{"formula": "Ru(CH3C(O)CHC(CH2)O) adsorbed on Al/Ru-terminated RuAl(110)", "xc": "rev-vdW-DF2", "shortest bond from adsorbate Ru to surface Ru [Å]": 2.31, "shortest bond from adsorbate Ru to surface Al [Å]": 2.43, "shortest bond from adsorbate C to surface Ru [Å]": 2.17, "shortest bond from adsorbate O to surface Al [Å]": 1.91, "shortest bond from adsorbate O to surface Ru [Å]": 2.24, "longest C-C bond length within the adsorbate [Å]": 1.50}
{"formula": "Ru(CO)₅ adsorbed on CO-precovered Ru(0001) with 7.5 CO per nm²", "case": "periodic surface cell of 1.59 square nanometres", "xc": "rev-vdW-DF2", "remark": "a ligand is bound by another atom than usual; an adsorbed state may be short-lived", "shortest bond from adsorbate Ru to surface Ru [Å]": 2.70, "shortest bond from adsorbate C to surface Ru [Å]": 1.96, "shortest bond from adsorbate O to surface Ru [Å]": 2.21, "longest Ru-O bond length within the adsorbate [Å]": 2.30, "longest C-O bond length within the adsorbate [Å]": 1.23, "longest Ru-C bond length within the adsorbate [Å]": 2.47}